Calculated properties

1. ZnTl₃AsSe₄ (space group P1): PET-MAD-S 1.6+D3(BJ) (machine-learned potential) lowest optical phonon at the zone centre (negative if imaginary) 41.93 cm⁻¹
2. Rh3Ag2Cu2 (space group I4mm): vdW-DF3-opt2 density of states within about 0.2 eV of the Fermi level 1.003 states/eV per atom
3. CsScS₂ (space group P6₃/mmc): PBEsol (remark: doubtful) lattice constant c 15.63 Å
4. Fe₃Cu₄ (space group R3), +1.5% isotropic strain within the (101̄0) plane: HSE06 density of states within about 0.2 eV of the Fermi level 0.289 states/eV per atom, spin polarisation near the Fermi level -26.79 %, largest spin moment on one atom 3.165 μB
5. Rh₂PbAs (space group Pmc2₁): MACE-MPA-0 (machine-learned potential) bulk modulus 100 GPa
6. antimony trioxide (Sb₂O₃) (space group P2₁/m), under an applied pressure of 2 GPa: LDA (VWN) (remark: doubtful) hole mass (harmonic mean over directions) 1.185 m_e
7. SnSeTe (space group P3m1): optB88-vdW volume 30 Å³ per atom
8. Zn₃SiGe₂C₃S₃ (space group P31c): rSCAN (remark: doubtful: it includes the strain energy of another functional's geometry) energy relative to the P31m order with 67% unlike pairs 2.553 meV/atom